Computed values

When the 193Ir Mössbauer spectrum of IrPd3Al4 [P4/mmm] is calculated with DFT (r2SCAN), the Ir quadrupole splitting is 0.27 mm/s, the electric field gradient V$_{zz}$ at Ir is 1.74 ×10²¹ V/m² and the electric field gradient asymmetry η at the iridium nucleus is 0.00.
When the 193Ir Mössbauer effect in Ti$_2$IrPdAl$_2$ [P-6m2, No. 187] is calculated with DFT (r2SCAN), the Ir quadrupole splitting is 3.61 mm/s, the electric field gradient V$_{zz}$ at Ir is 23.4 ×10²¹ V/m² and the electric field gradient asymmetry η at the iridium nucleus is 0.00.